Simulation summary

H-passivated Si(001)-(2×1), reaction GeCl4(g) + H* → GeCl3* + HCl(g) (exchange with a surface group; the two bonds swap partners) at a surface Si atom, 2.36 nm² surface cell
functional: transition-state theory on ωB97M-V//r²SCAN+rVV10 with a CCSD(T) cluster correction
remark: not checked against measurements
log₁₀ of the first-order rate constant for reaction from the adsorbed state, in s⁻¹, at 800 °C: 4.7
log₁₀ of the first-order rate constant for reaction from the adsorbed state, in s⁻¹, at 1000 °C: 6.1

α-cristobalite SiO2(101) surface with a single-silanol density of 4.9 nm⁻², reaction O-H* + SiMe3(NHSiMe3) → O-SiMe3* + SiMe3(NH2) (first ligand exchange), 1.63 nm² surface cell
functional: transition-state theory on ωB97M-V//r²SCAN+rVV10
remark: r2SCAN+rVV10 missed its lab check on barriers
log₁₀ of the first-order rate constant for reaction from the adsorbed state, in s⁻¹, at 100 °C: 1.2
log₁₀ of the first-order rate constant for reaction from the adsorbed state, in s⁻¹, at 200 °C: 3.5
log₁₀ of the first-order rate constant for reaction from the adsorbed state, in s⁻¹, at 300 °C: 5.0
log₁₀ of the first-order rate constant for reaction from the adsorbed state, in s⁻¹, at 400 °C: 6.1

clean silicon (001) surface with a 2×1 reconstruction, reaction SiH4(g) → SiH3* + H* (dissociative adsorption; SiH3 goes to the Si atom and H to the Ga atom) at the two atoms of one dimer (bare Si and bare Ga), 2.36 nm² surface cell
functional: transition-state theory on rev-vdW-DF2//r²SCAN+rVV10
remark: r2SCAN+rVV10 missed its lab check on barriers; a lower path may exist
log₁₀ of the first-order rate constant for reaction from the adsorbed state, in s⁻¹, at 800 °C: 9.2
log₁₀ of the first-order rate constant for reaction from the adsorbed state, in s⁻¹, at 1000 °C: 9.7

hydroxylated α-Al2O3(0001), with 5.1 terminal OH and 5.1 bridging OH per nm², reaction O-H* + HfCl4 → O-HfCl3* + HCl (first ligand exchange), 1.37 nm² cell
functional: transition-state theory on r²SCAN+rVV10
remark: this method missed its lab check on barriers; a higher saddle may lie on the way; other bonds change too
log10 of the first-order rate constant in s⁻¹ for barrier crossing from the adsorbed state at 100 °C: -6.1
log10 of the first-order rate constant in s⁻¹ for barrier crossing from the adsorbed state at 200 °C: -2.2
log10 of the first-order rate constant in s⁻¹ for barrier crossing from the adsorbed state at 300 °C: 0.3
log10 of the first-order rate constant in s⁻¹ for barrier crossing from the adsorbed state at 400 °C: 2.0

H/GaN(000-1), reaction H* + H* → H2(g) (recombinative desorption) at two neighbouring top atoms (N-H and N-H), H-covered to 0.75 monolayer, 1.05 nm² periodic surface cell
functional: transition-state theory on RPBE//r²SCAN+rVV10
remark: r2SCAN+rVV10 missed its lab check on barriers; a lower path may exist; a spin crossing wasn't calculated; an unconfirmed saddle; its electronic state is in doubt
log k (base 10, s⁻¹), 700 °C: -10.6
log k (base 10, s⁻¹), 900 °C: -6.1
log k (base 10, s⁻¹), 1100 °C: -3.0

hydroxylated monoclinic HfO2(-111) with 2.3×10¹⁴ cm⁻² terminal and 2.3×10¹⁴ cm⁻² bridging OH groups, reaction O-H* + O-MoO2Cl* → (O)2MoO2* + HCl (later ligand exchange; following O-H* + MoO2Cl2 → O-MoO2Cl* + HCl; the grafted Mo is bonded to two O of the surface), 1.31 nm² surface cell
functional: transition-state theory on HSE06-D3(BJ)//r²SCAN+rVV10
remark: r2SCAN+rVV10 missed its lab check on barriers; a higher saddle may lie on the way; a lower path may exist; the saddle may be that of another motion
log k (base 10, s⁻¹), 100 °C: -28.4
log k (base 10, s⁻¹), 200 °C: -19.5
log k (base 10, s⁻¹), 300 °C: -13.6
log k (base 10, s⁻¹), 400 °C: -9.5

4H-SiC(11-20) that is otherwise covered with H, reaction Br* + H* → HBr(g) (recombinative desorption) at two bonded surface atoms (Si-Br and C-H), 1.07 nm² surface cell
functional: transition-state theory on ωB97M-V//r²SCAN+rVV10
remark: r2SCAN+rVV10 missed its lab check on barriers; the products lie above the transition state; the saddle may be that of another motion
log k (base 10, s⁻¹), 1100 °C: 1.5
log k (base 10, s⁻¹), 1350 °C: 3.6
log k (base 10, s⁻¹), 1600 °C: 5.1

clean silicon (001) surface with a 2×1 reconstruction, reaction AsH3(g) → AsH2* + H* (dissociative adsorption; AsH2 goes to the Si atom and H to the Sb atom) at the two atoms of one dimer (bare Si and bare Sb), 2.36 nm² surface cell
functional: transition-state theory on HSE06-D3(BJ)//r²SCAN+rVV10
remark: r2SCAN+rVV10 missed its lab check on barriers; a barrierless path may exist; a lower path may exist; its electronic state is in doubt; the adsorbed state is at another site
log₁₀ of the first-order rate constant for reaction from the adsorbed state, in s⁻¹, at 400 °C: 3.8
log₁₀ of the first-order rate constant for reaction from the adsorbed state, in s⁻¹, at 600 °C: 6.0
log₁₀ of the first-order rate constant for reaction from the adsorbed state, in s⁻¹, at 800 °C: 7.4
log₁₀ of the first-order rate constant for reaction from the adsorbed state, in s⁻¹, at 1000 °C: 8.3

hexagonal wurtzite ZnO(0001) surface hydroxylated with 5.6 bridge-bonded OH per nm², reaction O-GaMe2* + H2O → O-GaMe(OH)* + CH4 (co-reactant's ligand exchange; following O-H* + GaMe3 → O-GaMe2* + CH4; the grafted Ga is bonded to one O and one OH of the surface), 1.08 nm² surface cell
functional: transition-state theory on RPBE//r²SCAN+rVV10
remark: r2SCAN+rVV10 missed its lab check on barriers; the barrier may be largely the molecule's release from another site; the polar slab has an unscreened field
log₁₀ of the first-order rate constant for reaction from the adsorbed state, in s⁻¹, at 400 °C: 4.5

Nb(110) with 4.9 Cl per nm² on its terrace, etch step *NbO + *Cl → NbOCl(g) (the Nb is an adatom, and takes Cl from the terrace), 1.23 nm² cell
functional: transition-state theory on rev-vdW-DF2//r²SCAN+rVV10
remark: not checked against measurements; its electronic state is in doubt; the products lie above the transition state; the saddle may be that of another motion
base-10 logarithm of the rate constant over the barrier, in s⁻¹, at 25 °C: 6.8
base-10 logarithm of the rate constant over the barrier, in s⁻¹, at 250 °C: 9.4
base-10 logarithm of the rate constant over the barrier, in s⁻¹, at 600 °C: 10.8

OH-covered bixbyite In2O3(111), bridging OH site density 3.4 per nm², reaction O-H* + Sn(NMe2)4 → O-Sn(NMe2)3* + HNMe2 (first ligand exchange), 1.78 nm² surface cell
functional: transition-state theory on HSE06-D3(BJ)//r²SCAN+rVV10
remark: r2SCAN+rVV10 missed its lab check on barriers; a barrierless path may exist
log₁₀ of the first-order rate constant for reaction from the adsorbed state, in s⁻¹, at 100 °C: 11.4
log₁₀ of the first-order rate constant for reaction from the adsorbed state, in s⁻¹, at 200 °C: 11.7
log₁₀ of the first-order rate constant for reaction from the adsorbed state, in s⁻¹, at 300 °C: 12.0
log₁₀ of the first-order rate constant for reaction from the adsorbed state, in s⁻¹, at 400 °C: 12.1

bare (010) surface of β-Ga2O3, ligand transfer O* + MoF6 → O-MoF5* + F*, which hands F to a top Ga atom (originally bonded to 3 O), 1.37 nm² surface cell
functional: transition-state theory on HSE06-D3(BJ)//r²SCAN+rVV10
remark: not checked against measurements; a surface atom is also pulled from its site; the surface is metastable, as it has a lower form
log10 of the first-order rate constant in s⁻¹ for reaction of the adsorbed reactant at 150 °C: 3.5
log10 of the first-order rate constant in s⁻¹ for reaction of the adsorbed reactant at 250 °C: 5.2
log10 of the first-order rate constant in s⁻¹ for reaction of the adsorbed reactant at 350 °C: 6.4

a-Si3N4 slab carrying 4.3 F and 4.3 NH per nm² of surface, etch step (*N)2SiF2 + HF(g) + NH3(g) → (*N)SiF3 + *NH + NH3(g) (HF breaking the Si-N back bond, with NH3 as the proton's relay; once the site has reacted with 1 HF), reacting Si: initial d(Si-F) = 1.58, 1.58 Å, d(Si-N) = 1.72, 1.74 Å, 1.72 Å bond broken, 1.16 nm² supercell
functional: transition-state theory on r²SCAN+rVV10
remark: this method missed its lab check on barriers; a higher saddle may lie on the way; a lower adsorbed state, with the proton already passed, may exist; its edge-sharing tetrahedra may be unusually reactive; one patch of a glass that a learned potential made; one site of one small amorphous model; the surface is metastable, as it has a lower form
base-10 logarithm of the first-order rate constant in s⁻¹ for reaction of the adsorbed reactant at 25 °C: -0.4
base-10 logarithm of the first-order rate constant in s⁻¹ for reaction of the adsorbed reactant at 250 °C: 4.9
base-10 logarithm of the first-order rate constant in s⁻¹ for reaction of the adsorbed reactant at 600 °C: 7.8

Rh(111) + 4.0 Cl nm⁻² (terrace), etch step *RhCl + *Cl → RhCl2(g) (the Rh is an adatom, and takes Cl from the terrace), 0.99 nm² surface cell
functional: transition-state theory on rev-vdW-DF2//r²SCAN+rVV10
remark: not checked against measurements; a higher saddle may lie on the way; its electronic state is in doubt; r2SCAN+rVV10's magnetism here may be an artefact; the products lie above the transition state
base-10 logarithm of the rate constant over the barrier, in s⁻¹, at 25 °C: 11.7

H-terminated Ge(100)-(2×1) (one H per dimer atom), etch step (*Ge)2(*GeH)GeH + HF(g) + NH3(g) → (*Ge)2(*GeH)GeF + H2(g) + NH3(g) (HF replacing H, with NH3 as the proton's relay), 1.28 nm² surface cell
functional: transition-state theory on r²SCAN+rVV10
remark: this method missed its lab check on barriers
base-10 logarithm of the first-order rate constant in s⁻¹ for reaction of the adsorbed reactant at 25 °C: -7.0
base-10 logarithm of the first-order rate constant in s⁻¹ for reaction of the adsorbed reactant at 250 °C: 1.5
base-10 logarithm of the first-order rate constant in s⁻¹ for reaction of the adsorbed reactant at 600 °C: 6.1

otherwise pristine Si(001)-2×1 surface except for one As atom located just underneath the site, reaction H* + H* → H2(g) (recombinative desorption) at the two atoms of one dimer (Si-H and Si-H), 2.36 nm² surface cell
functional: transition-state theory on HSE06-D3(BJ)//r²SCAN+rVV10
remark: r2SCAN+rVV10 missed its lab check on barriers; its electronic state is in doubt
log k (base 10, s⁻¹), 400 °C: -5.4
log k (base 10, s⁻¹), 600 °C: -1.1
log k (base 10, s⁻¹), 800 °C: 1.7
log k (base 10, s⁻¹), 1000 °C: 3.6

hydroxylated monoclinic ZrO2(-111), with 4.5 bridging OH per nm², reaction O-H* + O-Hf(NMe2)3* → (O)2Hf(NMe2)2* + HNMe2 (later ligand exchange; following O-H* + Hf(NMe2)4 → O-Hf(NMe2)3* + HNMe2; the grafted Hf is bonded to two O of the surface), 1.33 nm² cell
functional: transition-state theory on rev-vdW-DF2//r²SCAN+rVV10
remark: r2SCAN+rVV10 missed its lab check on barriers; may be largely strain
log k (base 10, s⁻¹), 100 °C: -0.3
log k (base 10, s⁻¹), 200 °C: 2.5
log k (base 10, s⁻¹), 300 °C: 4.3
log k (base 10, s⁻¹), 400 °C: 5.6

clean Al-adatom AlN(000-1)-(2×2) surface, reaction H2O(g) → OH* + H* (dissociative adsorption; OH goes to the Al adatom and H to the N rest atom) at an adatom and the nearest rest atom (bare Al and bare N), 1.00 nm² surface cell
functional: transition-state theory on ωB97M-V//r²SCAN+rVV10
remark: r2SCAN+rVV10 missed its lab check on barriers
log₁₀ of the first-order rate constant for reaction from the adsorbed state, in s⁻¹, at 1100 °C: 11.3
log₁₀ of the first-order rate constant for reaction from the adsorbed state, in s⁻¹, at 1350 °C: 11.4
log₁₀ of the first-order rate constant for reaction from the adsorbed state, in s⁻¹, at 1600 °C: 11.4

Ge(001) 2×1 surface without co-adsorbates, reaction H* + H* → H2(g) (recombinative desorption) at neighbouring atoms of two dimers in one row (Ge-H and Si-H), 2.56 nm² surface cell
functional: transition-state theory on HSE06-D3(BJ)//r²SCAN+rVV10
remark: r2SCAN+rVV10 missed its lab check on barriers
log k (base 10, s⁻¹), 300 °C: -1.9
log k (base 10, s⁻¹), 400 °C: 0.4
log k (base 10, s⁻¹), 500 °C: 2.0

Re(0001) + 1.0 F nm⁻² (terrace), etch step *ReF + *F → ReF2(g) (the Re is an adatom, and takes F from the terrace), 1.05 nm² surface cell
functional: transition-state theory on rev-vdW-DF2//r²SCAN+rVV10
remark: not checked against measurements; a higher saddle may lie on the way; the products lie above the transition state
base-10 logarithm of the rate constant over the barrier, in s⁻¹, at 25 °C: 3.2
base-10 logarithm of the rate constant over the barrier, in s⁻¹, at 250 °C: 7.4
base-10 logarithm of the rate constant over the barrier, in s⁻¹, at 600 °C: 9.6

clean Ir(111), reaction Cl* + AlMe2* → AlMe2Cl (ligand's removal by a reducing agent's fragment; following AlMe2Cl → AlMe2* + Cl*; the grafted Al is bonded to three Ir of the surface), 1.02 nm² surface cell
functional: transition-state theory on rev-vdW-DF2//r²SCAN+rVV10
remark: not checked against measurements; the products lie above the transition state
log k (base 10, s⁻¹), 100 °C: 11.0
log k (base 10, s⁻¹), 200 °C: 11.4
log k (base 10, s⁻¹), 300 °C: 11.6
log k (base 10, s⁻¹), 400 °C: 11.8

Ru(0001) + 1.0 Br nm⁻² (terrace), etch step *RuBr + *Br → RuBr2(g) (the Ru is an adatom, and takes Br from the terrace), 1.01 nm² surface cell
functional: transition-state theory on r²SCAN+rVV10
remark: not checked against measurements; a higher saddle may lie on the way; the products lie above the transition state
base-10 logarithm of the rate constant over the barrier, in s⁻¹, at 25 °C: 8.5
base-10 logarithm of the rate constant over the barrier, in s⁻¹, at 250 °C: 10.1
base-10 logarithm of the rate constant over the barrier, in s⁻¹, at 600 °C: 10.9

GaAs(110) with full OH coverage of the surface Ga sites and full H coverage of the surface As sites (one per site), reaction O-H* + HfCl4 → O-HfCl3* + HCl (first ligand exchange), 1.35 nm² surface cell
functional: transition-state theory on ωB97M-V//r²SCAN+rVV10
remark: r2SCAN+rVV10 missed its lab check on barriers; the products lie above the transition state
log₁₀ of the first-order rate constant for reaction from the adsorbed state, in s⁻¹, at 100 °C: 5.0
log₁₀ of the first-order rate constant for reaction from the adsorbed state, in s⁻¹, at 200 °C: 6.7
log₁₀ of the first-order rate constant for reaction from the adsorbed state, in s⁻¹, at 300 °C: 7.8
log₁₀ of the first-order rate constant for reaction from the adsorbed state, in s⁻¹, at 400 °C: 8.5

β-ZrF4 (100) surface, ligand transfer F* + AlCl3 → Cl* + AlFCl2, which hands Cl to a top Zr atom (originally bonded to 6 F), 1.54 nm² surface cell
functional: transition-state theory on rev-vdW-DF2//r²SCAN+rVV10
remark: r2SCAN+rVV10 missed its lab check on barriers; a higher saddle may lie on the way; a lower path may exist; the products lie above the transition state
log10 of the first-order rate constant in s⁻¹ for reaction of the adsorbed reactant at 150 °C: 12.0
log10 of the first-order rate constant in s⁻¹ for reaction of the adsorbed reactant at 250 °C: 12.1
log10 of the first-order rate constant in s⁻¹ for reaction of the adsorbed reactant at 350 °C: 12.2